OsAl in Pm-3m, no. 221, Pt diffusion via vacancies, Os-site substitutional–vacancy pair, vacancy also on the Os site by DFT-r2SCAN (remark: this method missed its lab check; an upper bound) → activation energy of diffusion at a fixed vacancy concentration 2.90 eV
NbSi2 in P6222, no. 180, Zr diffusion via vacancies, Nb-site substitutional–vacancy pair, vacancy also on the Nb site by PBEsol on r2SCAN geometries (remark: the same calculation in r2SCAN missed its lab check; an upper bound) → activation energy of diffusion at a fixed vacancy concentration 4.79 eV
ZrSi2 in Cmcm, no. 63, Cu diffusion via vacancies, replacing Zr, paired with a vacancy on the Zr sublattice, axis lengths c < a < b by PBEsol on r2SCAN geometries (remark: the same calculation in r2SCAN missed its lab check) → activation energy of diffusion at a fixed vacancy concentration 3.40 eV
TaSi2 in P6222, Re migration by the vacancy mechanism, on Ta's site, paired with a vacancy of Ta by RPBE on r2SCAN geometries (remark: the same calculation in r2SCAN missed its lab check; an upper bound) → activation energy of diffusion at a fixed vacancy concentration 5.21 eV